{"formula": "Ni₂Al₃", "sg": "#164", "case": "unsupported 0.8-nm-thick nanosheet with (112̄0) faces, made, 4-layer slab", "xc": "PBEsol on rescaled r2SCAN geometries", "density of states at the Fermi level [states/(eV atom)]": 0.411}
{"formula": "transfer of one hydrogen atom from (CH₃)₃CNH₂* to the surface, leaving CH₃C(CH₂)(CH₃)NH₂*, on Ru(0001) initially covered with 1.9 Cp rings/nm²", "case": "1.59 nm² surface supercell", "xc": "optB88-vdW//rev-vdW-DF2", "remark": "the same calculation in rev-vdW-DF2 missed its lab check on clean surfaces' barriers", "activation barrier relative to the adsorbed reactant [eV]": 0.78}
{"formula": "amorphous solid Ni₃₆Al₂₄N₄₀", "case": "liquid-quenched, aligned initial moments, atoms fixed, σ = σ↑ + σ↓", "xc": "r2SCAN + Kubo-Greenwood on PBEsol geometries", "remark": "the same calculation in PBEsol missed its lab check on glasses; spin mixing could raise it; the true value may be far higher, owing to localization; functionals differ widely on it; some moments ended antiparallel, which may not be the lowest order; some light atoms bonded to each other; its elements have begun to separate, so it may depend on the cell's size; not fully relaxed; this functional tends to overestimate metals' moments; a learned potential made the glass", "electrical resistivity in the T → 0 limit [μΩ cm]": 627}
{"formula": "F at the Σ5 (001) twist grain boundary in fcc Ir", "case": "1.35 solute atoms per nm²", "xc": "RPBE", "remark": "the same calculation in r2SCAN missed its lab check", "lowest segregation energy E_seg,min with respect to the most stable solute site in bulk Ir (negative if bound) [eV]": -1.49}
{"formula": "niobium metal (Nb)", "sg": "#229", "case": "Clᵢ, Cl absorbed from Cl₂ gas into its preferred site, coordinated to 6 Nb", "xc": "r2SCAN+rVV10 on rescaled r2SCAN geometries", "remark": "not checked against measurements", "solution energy without ZPE correction [eV]": 0.52, "ZPE-corrected solution energy (ZPE from r2SCAN) [eV]": 0.57}
{"formula": "TaN(100) (cubic, clean, distorted)", "case": "surface Ta atom (bonded to H and 5 N; 0.6 Å below the adsorbate-free surface's top heavy atom; one of 3 alike) beside reacted SiH3Cl (split into SiH2 (on N and Ta), H (on Ta) and Cl (on Ta)), surface coverage 0.65 nm⁻²", "xc": "r2SCAN ΔSCF on r2SCAN+rVV10 geometries", "remark": "its lab check passed, but had no case like this; the thin slab distorts; the surface is metastable, as it has a lower form; the slab is probably too thin, so it may be 0.4 eV off; other products may be lower", "Ta 4f7/2 CLS relative to the substrate component [eV]": -0.27, "Ta 4f7/2 initial-state shift vs. the substrate line [eV]": -0.43, "final-state contribution to the Ta 4f7/2 core-level shift relative to the substrate peak [eV]": 0.16}
{"formula": "isolated Sb adatom on Zn(0001)", "xc": "transition-state theory on PBEsol with r2SCAN+rVV10's prefactor", "remark": "the same calculation in r2SCAN+rVV10 missed its lab check on barriers", "adatom hop rate per path along the easy diffusion direction at 25 °C [s⁻¹]": 2.2e+10, "adatom hop rate per path along the easy diffusion direction at 100 °C [s⁻¹]": 5.4e+10}
{"formula": "O atom transfer from adsorbed MoOBr to the Si-terminated Mo₅Si₃(110) surface, leaving MoBr*", "xc": "rev-vdW-DF2", "remark": "this method puts whole depositions too far uphill", "ΔEr (each adsorbed species calculated separately) [eV]": -0.12}
{"formula": "monoclinic ZrO2", "sg": "P21/c", "case": "C on O's site next to Si on Zr's site, charge -1, spin 1/2, on the O site with 4 Zr at a mean 2.21 Å, about C1 symmetry, nucleus: C with 1 Si at 1.86 Å and 3 Zr at 2.35 to 2.57 Å, part of the defect and with the most spin", "xc": "r2SCAN on HSE06 geometries", "remark": "this charge is never the stable one; in a test radical the isotropic part was over 25% off the all-electron value", "¹³C Fermi contact term a [MHz]": 106, "¹³C anisotropic hyperfine parameter b (A∥ = a + 2b) [MHz]": 60.8}
{"formula": "Hf adatom on single-layer 1T-SnS₂", "xc": "PBEsol", "remark": "the same calculation in r2SCAN+rVV10 missed its lab check on barriers", "Ea for hopping along the fast-diffusion direction [eV]": 0.805}
{"formula": "amorphous-phase GeO₂", "case": "one HF molecule, lowest-energy site in one cell, centered 2.54 Å from the nearest atom of the pristine glass, shortest contact H–O 1.59 Å", "xc": "r2SCAN on r2SCAN+rVV10 geometries", "remark": "not checked against measurements; a learned potential made the glass", "dissolution energy (referenced to the free gas, negative if favorable) [eV]": -0.47}
{"formula": "amorphous indium gallium oxide with an atomic In:Ga ratio of 1:1", "case": "O atom (bonded to 1 In and 2 Ga at 1.87 to 2.17 Å), quenched structure 7, no defects", "xc": "r2SCAN", "remark": "such values missed their lab check; a learned potential made the glass", "C_Q(¹⁷O) [MHz]": -3.93, "quadrupolar asymmetry parameter ηQ": 0.66}